1. La2Ni3AuGe4 [P-4m2, No. 115]: r2SCAN C_abs/V of a small sphere in water (400–700 nm) 18 μm²/μm³, C_abs/V of a small sphere in water (700–1350 nm) 7.4 μm²/μm³
2. ScPd8Sb2 [Immm, No. 71]: r2SCAN C_abs/V of a small sphere in water (400–700 nm) 16 μm²/μm³, C_abs/V of a small sphere in water (700–1350 nm) 5.0 μm²/μm³
3. Tm2Au [Pnma, No. 62]: r2SCAN C_abs/V of a small sphere in water (400–700 nm) 21 μm²/μm³, C_abs/V of a small sphere in water (700–1350 nm) 5.9 μm²/μm³
4. Cu2HgSnTe2S2 [Fmm2, No. 42]: r²SCAN+rVV10 C_abs/V of a small sphere in water (400–700 nm) 9.2 μm²/μm³, C_abs/V of a small sphere in water (700–1350 nm) 4.0 μm²/μm³